Computed values

r2SCAN meta-GGA predicts that an O atom (bonded to 3 Ga at 1.85 to 1.93 Å) (the lower in coupling of 2 such) in amorphous In-Ga oxide (In:Ga = 1:5) (defect-free, quenched sample 3) (remark: such values missed their lab check; a learned potential made the glass) has a ¹⁷O C_Q of 6.21 MHz and an asymmetry parameter of the nuclear quadrupole interaction of 0.20.
optB86b-vdW predicts that AbbA BcA stacking of HfSSe (Se-Hf-S, bottom to top) on GaSe (sites lettered from the bottom, anions in capitals, strained to a common lattice) (remark: not checked against measurements) has an electrostatic potential offset between vacuum plateaus (top minus bottom) of -33.4 mV, an interlayer shear phonon frequency with the layers treated as rigid of 14.2 cm^-1 and a wavenumber of the rigid-layer breathing mode of 27.6 cm^-1.
RPBE//r2SCAN+rVV10 gives the reaction Cl* + H* → HCl (ligand's removal by adsorbed hydrogen; following HCl → Cl* + H*) on bare Cu(111) surface (0.88 nm² cell) (remark: not checked against measurements) an activation energy of 1.14 eV, a barrier for the back reaction of the adsorbed products of 0.41 eV and an effective energy barrier including the desorption step (largest climb from any state to any later state) of 1.14 eV.
r2SCAN meta-GGA gives a complex of a silicon antisite on the carbon site and silicon-site vanadium in 4H-silicon carbide (#186) (in its lowest form at each charge) (remark: not checked against measurements) a defect relaxation volume in charge state -1 at EF = E_VBM of 18.2 Å3, a V_rel (q = -1, EF = CBM) of 17.9 Å3, a dE_f/dε_∥ ((001) biaxial strain, tension positive, charge state -1, EF = E_VBM) of -541 meV/% and a strain sensitivity of the charged-state formation energy at the VBM, q = -1, uniaxial tensile stress along [100], signed per unit tensile strain of -216 meV/%.